Computed values

formula	system	theory	remark	result
interstitial H near the interface of HfO2/SiO2 on Si(001)	6.5 Å into the Si from interface 1, the upper (001) face of Si against SiO2, bonded to 2 Si at charge +1, bonded to 1 Si at charge -1	HISS	one site in one model; its depth differs with its charge; the same calculation in HSE06 missed its lab check	(+1/-1) charge transition level above the Si VBM 1.06 eV
near-interface Si dangling bond (back bonds: 2 Si, 1 O) in HfO2 on Si(001)	0.5 Å below the upper HfO2/Si(001) interface (interface 1), in the Si	r2SCAN	one site in one model; one charge is only metastable; the same calculation in HSE06 failed its lab check	(0/-1) charge transition level above the Si VBM 0.78 eV
interstitial H near the interface of SiO2 on Si(110)	0.0 Å into the Si from interface 2, bonded to 1 O at charge +1, bonded to 1 Si at charge -1	TASK	one site in one model; a metastable level in HSE06; the same calculation in HSE06 missed its lab check	(0/-1) charge transition level above the Si VBM 0.35 eV
Si4O5N2/Si(001) interface with a nearby nitrogen vacancy	distance to interface 1 = 1.7 Å, in a-Si4O5N2, Si coordination number 3	TASK	one site in one model; not converged with the cell's size; the same calculation in HSE06 missed its lab check	(+1/-1) charge transition level above the Si VBM 0.41 eV
O vacancy near the interface of Hf0.5Zr0.5O2 on SiO2 on Si(001)	3.7 Å into the amorphous Hf0.5Zr0.5O2 from interface 3, the second interface of SiO2 with Hf0.5Zr0.5O2, at a site bonded to 2 Hf + 1 Zr	TASK	one site in one model; a metastable level in HSE06; not converged with the cell's size; the same calculation in HSE06 missed its lab check	(+1/0) charge transition level above the Si VBM 0.43 eV
•N=Si2 center near the interface of Si3N4 on Si(001)	at a depth of 0.7 Å in the Si from interface 1	TASK	one site in one model; one charge is only metastable; the same calculation in HSE06 failed its lab check	(+1/-1) charge transition level above the Si VBM -0.43 eV